DFT results

Task: estimate the r2SCAN result for orthorhombic CoNiSi$_2$ (Pmn2$_1$).
Answer: V/N 11.7 Å³/atom

Q: What does r2SCAN give for the (121) surface of Fe3B4 (Immm) (slab: large)?
A: The H adsorption energy (r2SCAN) is -0.56 eV.